Simulation summary

Q: What does SevenNet-0 (machine-learned potential) give for Eu substituting for Ba in BaSr2SnN (space group P2/m) (1 in 6)?
A: The substitution energy is -0.51 eV.

Q: What does PET-OMAD-S (machine-learned potential) give for cadmium incorporated on the zinc sublattice in ScPt6Zn (space group P4/mmm, #123) (site fraction 1/4)?
A: The substitution energy is 0.61 eV.

Task: estimate the PET-OMat-S (machine-learned potential) result for Bi substituting for Cu in 2H-CuAlO2 (space group P63/mmc) (1 in 8).
Answer: substitution energy 1.39 eV

Task: estimate the r²SCAN result for iridium incorporated on the tantalum sublattice in θ-tantalum mononitride (space group P-6m2, #187) (site fraction 1/18).
Answer: substitution energy 4.87 eV